Crystal & Symmetry & Theory & Remark & Result & experimental value \\
\hline
CeRbCs$_2$Cl$_6$ & Fm$\bar{3}$m & r2SCAN+U & - & μ_0M_s 0.029 T & - \\
Ag3Zn3In & P63/m & r2SCAN meta-GGA & - & absorption cross section per particle volume (C$_{abs}$/V) for a small sphere immersed in water, 400 to 700 nm 11 μm²/μm³; absorption cross section per particle volume (C$_{abs}$/V) for a small sphere immersed in water, 700 to 1350 nm 3.1 μm²/μm³ & - \\
AgSbF$_6$ & R$\bar{3}$ & HSE06 hybrid DFT & - & calculated min. direct gap 3.81 eV; calculated band gap including spin-orbit coupling 3.71 eV; calculated smallest direct gap including spin–orbit coupling (SOC) 3.71 eV & - \\
Zn$_4$Pt$_2$La & P4$_2$/mnm & r2SCAN meta-GGA & - & lanthanum 5d density of states at the Fermi energy per eV per lanthanum atom 0.92; lanthanum 4f density of states at the Fermi energy per eV per lanthanum atom 0.088; platinum 5d density of states at the Fermi energy per eV per platinum atom 0.16; zinc 3d density of states at the Fermi energy per eV per zinc atom 0.008 & - \\
NiHgGe$_2$O$_6$ & C2/c & HSE06 hybrid DFT & - & calculated electronic band gap 2.87 eV & - \\
InNb$_4$SiC$_2$ & P$\bar{6}$m2 & r2SCAN meta-GGA & - & elastic tensor component C$_{11}$ 283 GPa; elastic tensor component C$_{12}$ 98.2 GPa; elastic tensor component C$_{13}$ 164 GPa; elastic tensor component C$_{33}$ 277 GPa; elastic tensor component C$_{44}$ 142 GPa & - \\
Al$_4$AgCu$_3$Ca$_2$ & P$\bar{4}$m2 & r2SCAN meta-GGA & - & bulk modulus K 76 GPa & - \\
SnCu$_3$S$_4$ & I$\bar{4}$2m & r2SCAN meta-GGA & - & Bader volume averaged over Cu sites 13.4 Å³; Bader volume averaged over Sn sites 18.5 Å³; Bader volume averaged over S sites 23.7 Å³ & - \\
Ti4CoGe & P4/mcc & r2SCAN meta-GGA & - & Ge 4p electron count per atom (filled states) 3.2; barycentre of the filled part of the Ge 4p band referenced to the Fermi energy -3.34 eV & - \\
AlIr$_2$HfLa & I$\bar{4}$m2 & r2SCAN meta-GGA & - & Bader volume averaged over La sites 21.2 Å³; Bader volume averaged over Hf sites 14.3 Å³; Bader volume averaged over Ir sites 29.8 Å³; Bader volume averaged over Al sites 7.9 Å³ & - \\
Au$_7$Cu$_2$Pd$_2$ & Immm & r2SCAN meta-GGA & - & closest Cu–Au contact distance 2.56 Å; closest Pd–Cu contact distance 2.56 Å & - \\
RaHCl & P4/nmm & r2SCAN+SOC & - & energy separation of the spin-split valence bands 0.00 meV; valence-band spin-splitting coefficient α 0.00 eV Å; magnitude of the conduction-band spin splitting 0.00 meV; CB spin-splitting coefficient α 0.00 eV Å & - \\
RhGeF$_6$ & P$\bar{1}$ & r2SCAN meta-GGA & - & closest Ge–F contact distance 1.76 Å; closest Rh–F contact distance 2.05 Å & - \\
Mn$_3$Se$_2$S$_4$ & P3m1 & r2SCAN+SOC & - & spin-only magnetisation 0.61 T & - \\
CsPu(AsO4)2 & P-3 & r2SCAN shifted to the HSE06 gap & - & n$_o$(589 nm) 1.86; c-axis refractive index at 589 nm 1.95 & - \\
Rb3Ho2TmO6 & C2/m & r2SCAN meta-GGA & - & Bader volume averaged over Rb sites 22.5 Å³; Bader volume averaged over Ho sites 13.4 Å³; Bader volume averaged over Tm sites 12.7 Å³; Bader volume averaged over O sites 15.5 Å³ & - \\
CH3N5 & P212121 & r2SCAN+rVV10 & - & ΔH$_f$ 0.02 eV atom⁻¹ & - \\
CuBaSF & P4/nmm & HSE06 hybrid DFT & - & calculated electronic band gap 2.76 eV & band gap = 3.2 eV (P4/nmm, 298 K, bulk, undoped) \\
InGe2Te3 & Immm & r2SCAN+rVV10 & metallic, and in good metals electrons carry most of the heat & Pugh ratio (K/G) 1.81; longitudinal acoustic velocity 3.63 km s⁻¹; speed of sound (transverse waves) 2.05 km s⁻¹; mean sound velocity v$_m$ 2.28 km s⁻¹; Debye temp. 225 K; minimum lattice thermal conductivity 0.47 W m-1 K-1 & - \\
HfNi$_2$GeO$_6$ & R3 & r2SCAN+U & - & V$_{zz}$(Hf) 4.00 ×10²¹ V/m²; η$_Q$(Hf) 0.00; magnitude of the Hf quadrupole coupling constant 326 MHz; frequency of the uppermost Hf NQR line 69.8 MHz; V$_{zz}$(Ge) 1.44 ×10²¹ V/m²; η$_Q$(Ge) 0.00 & - \\
Co$_3$LaGe$_2$ & P6$_3$/mmc & r2SCAN meta-GGA & - & mean Bader effective charge Q$_B$ of La 1.45 e; mean Bader effective charge Q$_B$ of Co -0.07 e; mean Bader effective charge Q$_B$ of Ge -0.62 e & - \\
Pu$_3$CuRb$_2$O$_{12}$ & P$\bar{1}$ & r2SCAN+U & - & absolute difference between majority- and minority-spin VBM energies 0.46 eV; onset of opposite-spin states above the bottom of the conduction band 0.02 eV & - \\
C$_{12}$H$_8$ClN$_3$OS & P$\bar{1}$ & r2SCAN+rVV10 & - & conduction-band effective mass 7.20 m0 & - \\
SrGe$_4$O$_9$ & P321 & HSE06 hybrid DFT & - & calculated min. direct gap 5.21 eV; calculated band gap including spin-orbit coupling 5.21 eV & - \\
Al$_2$AgNaS$_4$ & I$\bar{4}$2m & r2SCAN meta-GGA & - & ΔH$_f$ -1.11 eV atom⁻¹ & - \\
TaRu$_2$Si & I4/mmm & r2SCAN meta-GGA & - & calculated band gap including spin-orbit coupling 0.00 eV & - \\
Cd$_3$RbBr$_7$ & C2/m & r2SCAN+SOC & - & r²SCAN bandgap including SOC 2.49 eV & - \\
CdPbTeO$_6$ & P$\bar{3}$1c & r2SCAN meta-GGA & - & V$_{zz}$(Pb) 19.3 ×10²¹ V/m²; η$_Q$(Pb) 0.00; V$_{zz}$(Cd) 0.61 ×10²¹ V/m²; η$_Q$(Cd) 0.00; V$_{zz}$(Te) 3.53 ×10²¹ V/m²; η$_Q$(Te) 0.00 & - \\
SrRuAl11 & C2/m & r2SCAN meta-GGA & - & ΔH$_f$ -0.24 eV atom⁻¹ & - \\
NbTlCsCl$_6$ & C2/c & r2SCAN+rVV10 & - & total magnetic moment per atom 0.11 μB per atom & - \\
MoLiRbO$_4$ & Cc & r2SCAN meta-GGA & - & magnitude of the Li quadrupole coupling constant 0.045 MHz; frequency of the uppermost Li NQR line 0.022 MHz; V$_{zz}$(Mo) -1.00 ×10²¹ V/m²; η$_Q$(Mo) 0.96; magnitude of the Mo quadrupole coupling constant 0.534 MHz; frequency of the uppermost Mo NQR line 0.142 MHz & - \\
Sn$_2$BiLiSe$_4$ & P2/m & HSE06 hybrid DFT & - & calculated electronic band gap 0.00 eV & - \\